glassy InGaZnO4, one N2 molecule by r2SCAN+rVV10 (remark: not checked against measurements; a learned potential made the glass; in some cells the gas reacts beyond the saddle, or the gas is partly an ion, which semilocal DFT favours, or a lower path may be missing, or what the saddle joins is unconfirmed, or the barrier is only a lower bound for its path, or one of the path's saddles is unconfirmed, so the barrier may be too low) → median permeation activation energy EP (5 cells, maximum along the most favorable pathway through the glass, measured from the free gas) 3.77 eV, ZPE-corrected permeation barrier (highest point on the lowest-barrier path through the glass, relative to the free gas, median of 5 cells) 3.84 eV, median percolation barrier for diffusion through 5 glass cells, each measured from its deepest site 2.75 eV, ZPE-corrected diffusion barrier (highest point on the lowest-barrier path through the glass, relative to the most stable site, median of 5 cells) 2.74 eV
atomic H adsorbed on Ir(211) precovered with 12.8 F per nm², 1.09 nm² cell by rev-vdW-DF2 (remark: this method missed its lab check on clean surfaces) → energy of formation from H2(g) -0.28 eV, change in E_ads with respect to the pristine surface (positive = less strongly bound) 0.49 eV
SiO2(101) (α-cristobalite, 4.9 single silanols/nm²), band of the symmetric N-H stretch of NH2 bonded to Hf (one mode per cell) at the reacting site after the step O-HfBr3* + NH3 → O-HfBr2(NH2)* + HBr (earlier: HfBr4 binds at O-H and loses Br as HBr), 1.6 nm² cell by HSE06-D3(BJ) (remark: such values missed their lab check in r2SCAN+rVV10; the product may have lower forms) → vibrational frequency in the harmonic approximation 3527 cm^-1
the aqueous cleavage of the Si-O bond of Si(OSiH3)(OH)2-OSiH3 (a cluster model of SiO2) by HF2⁻, 1 further explicit water, etchant at 1 mol/L, associative path by LC-ωPBE-D3(BJ)/SMD//B3LYP-D4 (remark: this method missed its lab check; with so few waters the barrier may be far off) → activation free energy at 25 °C (largest rise from the reactants or any earlier minimum) 48.3 kJ/mol, log₁₀(k_TST/s⁻¹) per bond (25 °C, [etchant] = 1 M) 4.3
anatase TiO2, magnesium-nitrogen pair (Mg_{Ti}–N_{O}), charge 0, spin 1/2, about Cs symmetry, nucleus: N with 1 O at 1.36 Å and 2 Ti at 1.95 to 2.02 Å, part of the defect and with the most spin by hybrid DFT (HSE06) → isotropic part of the nitrogen-14 hyperfine tensor 25.9 MHz, ¹⁴N dipolar HFCC A_dip (A∥ = A_iso + 2A_dip) 35.6 MHz, integrated spin magnetization in the atom's Voronoi volume 0.676 electrons, atomic s spin population ρs (PAW sphere) 0.017 electrons, atomic p spin population ρp (PAW sphere) 0.457 electrons
Zr at the Ru(0001)/TiN(111) coincidence interface with N-terminated TiN, one solute atom per 1.01 nm², matched at 16:13 surface cells, rotated by 13.9°, TiN strained by 0.3% and 0.3% by DFT (r2SCAN) (remark: this method missed its lab check; an idealized interface, with no sites tried inside the TiN) → effect of solute on work of separation, per solute atom, Rice-Wang (positive = cohesion-enhancing, negative = embrittling), Ru-side fracture surface carrying the solute 1.23 eV, change in ideal work of separation per area, solute remaining on the Ru surface 0.19 J/m2
zincblende GaAs in F-43m, beryllium-vacancy pair (Be_{Ga}–V_{As}), charge 0, Cs symmetry, local vibrational mode: the highest of 3 by DFT (r2SCAN) → mode kinetic energy fraction on the defect Be 0.93, KE(As)/KE(mode) for As at 2.21 Å from defect Be (higher ratio of 2 such atoms) 0.03, KE(As)/KE(mode) for As at 2.21 Å from defect Be (lower ratio of 2 such atoms) 0.03, displacement angle θ relative to ⟨110⟩ (defect Be) 1 °
cubic ordered Mg0.125Zn0.875Se in F-43m, germanium substitutional on zinc (Ge_{Zn}), an ordered alloy, on the 4b site with 4 Se neighbours at a mean 2.47 Å by DD-RSH-CAM (remark: a further charge may be stable) → highest stable charge q 2 e, q_min (lowest stable charge state) 0.00 e
TaN(100) (cubic, clean, distorted), Al atom (bonded to 3 C, and to N of the surface) of intact adsorbed AlEt3, coverage 0.65 per nm² by RPBE ΔSCF on r2SCAN+rVV10 geometries (remark: its lab check passed, but had no case like this; the thin slab distorts; the surface is metastable, as it has a lower form; the slab is probably too thin, so it may be 0.4 eV off; its calibration, in a metal, may not carry over) → binding energy of the Al 2p3/2 photoemission line (zero at the Fermi level, calibrated using one measured line) 73.47 eV
B-La co-doped h-BN-like AlN (8.33% B, 8.33% La of cation sites), constrained to be planar, stress-free, one quasi-random Al40B4La4N48 cell by DFT (LDA) (remark: not checked against measurements) → a lattice parameter 3.350 Å, c 4.231 Å
CH3N(CH2)CH2 adsorbed on Al/Cu-terminated η2-CuAl(001) (axes b < c < a) by r2SCAN+rVV10//rev-vdW-DF2 (remark: the same calculation in rev-vdW-DF2 missed its lab check) → formation energy relative to CH4(g), NH3(g) and H2(g) 2.12 eV
cubic Cu in Fm-3m, substitutional-interstitial Ir-C pair (Ir on the Cu site), 108-site supercell, 4.08 Å apart, sharing 1 host neighbour, C beside 6 Cu by DFT (r2SCAN) → change in total relaxation volume on association of the two defects -0.1 Å³, largest shift in position of any host atom 0.15 Å, Ir Bader charge -0.69 e, minimum Ir-Cu distance 2.53 Å, offset Δr(Ir) from the lattice site 0.04 Å, C Bader charge -0.93 e